With RPA on r²SCAN's orbitals, we obtain for an added Ag atom in a-ZrSiO4 (charge +1, mean over cells) (remark: not checked against measurements; a learned potential made the glass; from 1 of 2 cells) a change from r2SCAN in the barrier to migrate 10 Å from its lowest site of 0.00 eV.